DFT results

Within DFT (r2SCAN), GaIrO4 (I41md) is found to have a maximum magnetic moment on an individual atom of 0.52 μB, a volume magnetization μ0M of 0.00 T, an abs((N_↑ − N_↓)/(N_↑ + N_↓)) at EF of 0.00 % and an energy change from FM to the most stable non-FM ordering of -18.7 meV per magnetic atom. triclinic W₄MoO₁₂ (P1) was studied in r2SCAN+U, where its maximum magnetic moment on an individual atom equals 1.35 μB, its volume magnetization μ0M equals 0.00 T and its energy change from FM to the most stable non-FM ordering equals -14 meV per magnetic atom. Within DFT (r2SCAN), orthorhombic La₃Co₂Sn₇ (Cmmm) is found to have a maximum magnetic moment on an individual atom of 0.71 μB, a volume magnetization μ0M of 0.05 T, an abs((N_↑ − N_↓)/(N_↑ + N_↓)) at EF of 26 % and an energy change from FM to the most stable non-FM ordering of 7 meV per magnetic atom. Sc3MgIn (Cmcm) was studied in DFT (r2SCAN) (remark: the magnetic order is undecided), where its maximum magnetic moment on an individual atom equals 0.40 μB, its volume magnetization μ0M equals 0.08 T and its abs((N_↑ − N_↓)/(N_↑ + N_↓)) at EF equals 6 %. tetragonal PrFeGe₃ (I4mm) was studied in DFT (r2SCAN) (remark: 4f moments left out), where its maximum magnetic moment on an individual atom equals 1.55 μB, its volume magnetization μ0M equals 0.13 T, its abs((N_↑ − N_↓)/(N_↑ + N_↓)) at EF equals 8 % and its energy change from FM to the most stable non-FM ordering equals 31 meV per magnetic atom. cubic Ti₃AlH₃ (Pm-3n) was studied in DFT (r2SCAN) (remark: the magnetic order is undecided), where its maximum magnetic moment on an individual atom equals 0.21 μB, its volume magnetization μ0M equals 0.21 T, its abs((N_↑ − N_↓)/(N_↑ + N_↓)) at EF equals 7 % and its energy change from FM to the most stable non-FM ordering equals 3 meV per magnetic atom. Within r2SCAN+U, brownmillerite (C4AF) is found to have a maximum magnetic moment on an individual atom of 3.88 μB, a volume magnetization μ0M of 0.00 T and an energy change from FM to the most stable non-FM ordering of -222 meV per magnetic atom. monoclinic ZrVO₄ (C2/c) was studied in r2SCAN+U, where its maximum magnetic moment on an individual atom equals 0.77 μB, its volume magnetization μ0M equals 0.00 T and its energy change from FM to the most stable non-FM ordering equals -1.6 meV per magnetic atom. orthorhombic LiFeSiO₄ (Pna2₁) was studied in DFT (r2SCAN), where its maximum magnetic moment on an individual atom equals 3.71 μB, its volume magnetization μ0M equals 0.00 T and its energy change from FM to the most stable non-FM ordering equals -13 meV per magnetic atom. Within DFT (r2SCAN), double perovskite LiSm₂OsO₆ (remark: 4f moments left out) is found to have a maximum magnetic moment on an individual atom of 1.34 μB, a volume magnetization μ0M of 0.00 T and an energy change from FM to the most stable non-FM ordering of -20 meV per magnetic atom. monoclinic Sr₂FeUO₆ (P2₁/c) was studied in r2SCAN+U, where its maximum magnetic moment on an individual atom equals 4.02 μB, its volume magnetization μ0M equals 0.51 T and its energy change from FM to the most stable non-FM ordering equals 16 meV per magnetic atom. cubic Cu₆MnTaSe₈ (F-43m) was studied in DFT (r2SCAN), where its maximum magnetic moment on an individual atom equals 2.92 μB, its volume magnetization μ0M equals 0.00 T and its energy change from FM to the most stable non-FM ordering equals -30 meV per magnetic atom. tetragonal Mg₄VO₅ (I4/m) was studied in DFT (r2SCAN), where its maximum magnetic moment on an individual atom equals 2.17 μB, its volume magnetization μ0M equals 0.00 T and its energy change from FM to the most stable non-FM ordering equals -52 meV per magnetic atom. triclinic Cr₈O₂₁ (P1) was studied in r2SCAN+U, where its maximum magnetic moment on an individual atom equals 2.27 μB, its volume magnetization μ0M equals 0.00 T and its energy change from FM to the most stable non-FM ordering equals -15 meV per magnetic atom. orthorhombic Gd₃YV₄O₁₆ (C222) was studied in DFT (r2SCAN) (remark: the magnetic order is undecided), where its maximum magnetic moment on an individual atom equals 6.88 μB, its volume magnetization μ0M equals 0.25 T and its energy change from FM to the most stable non-FM ordering equals -1 meV per magnetic atom. delta-vanadium(III) nitride was studied in DFT (r2SCAN), where its maximum magnetic moment on an individual atom equals 1.05 μB, its volume magnetization μ0M equals 0.00 T, its abs((N_↑ − N_↓)/(N_↑ + N_↓)) at EF equals 0.00 % and its energy change from FM to the most stable non-FM ordering equals -141 meV per magnetic atom. C15 CaNi2 (Fd-3m) was studied in DFT (r2SCAN) (remark: the magnetic order is undecided), where its maximum magnetic moment on an individual atom equals 0.25 μB, its volume magnetization μ0M equals 0.10 T, its abs((N_↑ − N_↓)/(N_↑ + N_↓)) at EF equals 16 % and its energy change from FM to the most stable non-FM ordering equals 3 meV per magnetic atom. Within r2SCAN+U, NaCr3O8 (C2/m) is found to have a maximum magnetic moment on an individual atom of 2.32 μB, a volume magnetization μ0M of 0.00 T and an energy change from FM to the most stable non-FM ordering of -5 meV per magnetic atom. Within DFT (r2SCAN), tetragonal RuPt₈ (I4/mmm) is found to have a maximum magnetic moment on an individual atom of 2.15 μB, a volume magnetization μ0M of 0.47 T, an abs((N_↑ − N_↓)/(N_↑ + N_↓)) at EF of 1 % and an energy change from FM to the most stable non-FM ordering of 70 meV per magnetic atom. orthorhombic PbCr₂TeO₈ (Cmmm) was studied in r2SCAN+U, where its maximum magnetic moment on an individual atom equals 2.44 μB, its volume magnetization μ0M equals 0.00 T and its energy change from FM to the most stable non-FM ordering equals -9 meV per magnetic atom. Within DFT (r2SCAN), monoclinic CoTi₄S₈ (C2/m) (remark: the magnetic order is undecided) is found to have a maximum magnetic moment on an individual atom of 1.83 μB, a volume magnetization μ0M of 0.07 T, an abs((N_↑ − N_↓)/(N_↑ + N_↓)) at EF of 30 % and an energy change from FM to the most stable non-FM ordering of 7 meV per magnetic atom. Within DFT (r2SCAN), NaGd4S5 (R-3m) is found to have a maximum magnetic moment on an individual atom of 7.04 μB, a volume magnetization μ0M of 0.00 T, an abs((N_↑ − N_↓)/(N_↑ + N_↓)) at EF of 0.00 % and an energy change from FM to the most stable non-FM ordering of -31 meV per magnetic atom. Ca2MoO4 (Pbam) was studied in hybrid DFT (HSE06) (remark: the magnetic order is undecided), where its maximum magnetic moment on an individual atom equals 1.08 μB, its volume magnetization μ0M equals 0.26 T and its energy change from FM to the most stable non-FM ordering equals 1 meV per magnetic atom. tetragonal ScMn₄Al₈ (I4/mmm) was studied in DFT (r2SCAN), where its maximum magnetic moment on an individual atom equals 2.60 μB, its volume magnetization μ0M equals 0.00 T, its abs((N_↑ − N_↓)/(N_↑ + N_↓)) at EF equals 0.00 % and its energy change from FM to the most stable non-FM ordering equals -22 meV per magnetic atom. When BiFeO3 (R3c) is measured, the ordered moment is 3.7 μB (perovskite, for Fe, neutron diffraction). When BiFeO3 (rhombohedral, R3c) is measured, the saturation magnetisation is 0.00616 T (film, weak ferromagnetism, from M-H loop). Within r2SCAN+U, alpha-bismuth iron oxide is found to have a maximum magnetic moment on an individual atom of 3.90 μB, a volume magnetization μ0M of 0.00 T and an energy change from FM to the most stable non-FM ordering of -210 meV per magnetic atom. Within PBE0, monoclinic Ag₂ZrF₇ (C2/c) (remark: the magnetic order is undecided) is found to have a maximum magnetic moment on an individual atom of 0.33 μB and a volume magnetization μ0M of 0.08 T. Within r2SCAN+U, La4Co3O9 (Pnma) is found to have a maximum magnetic moment on an individual atom of 2.48 μB, a volume magnetization μ0M of 0.00 T and an energy change from FM to the most stable non-FM ordering of -64 meV per magnetic atom. TmCr4Al8 (I4/mmm) was studied in DFT (r2SCAN) (remark: 4f moments left out), where its maximum magnetic moment on an individual atom equals 2.86 μB, its volume magnetization μ0M equals 0.00 T, its abs((N_↑ − N_↓)/(N_↑ + N_↓)) at EF equals 0.00 % and its energy change from FM to the most stable non-FM ordering equals -404 meV per magnetic atom. Co24Pt5 (I-43m) was studied in DFT (PBEsol), where its maximum magnetic moment on an individual atom equals 1.76 μB, its volume magnetization μ0M equals 1.49 T, its abs((N_↑ − N_↓)/(N_↑ + N_↓)) at EF equals 72 % and its energy change from FM to the most stable non-FM ordering equals 169 meV per magnetic atom. Within DFT (r2SCAN), monoclinic SrLaNiRuO₆ (Pc) is found to have a maximum magnetic moment on an individual atom of 1.62 μB, a volume magnetization μ0M of 0.00 T and an energy change from FM to the most stable non-FM ordering of -22 meV per magnetic atom. tetragonal NbMnPd₆ (P4/mmm) was studied in DFT (r2SCAN) (remark: the magnetic order is undecided), where its maximum magnetic moment on an individual atom equals 4.28 μB, its volume magnetization μ0M equals 0.45 T, its abs((N_↑ − N_↓)/(N_↑ + N_↓)) at EF equals 16 % and its energy change from FM to the most stable non-FM ordering equals 2 meV per magnetic atom. Within DFT (r2SCAN), Ti3Bi (Cmcm) is found to have a maximum magnetic moment on an individual atom of 0.78 μB, a volume magnetization μ0M of 0.00 T, an abs((N_↑ − N_↓)/(N_↑ + N_↓)) at EF of 0.00 % and an energy change from FM to the most stable non-FM ordering of -31 meV per magnetic atom.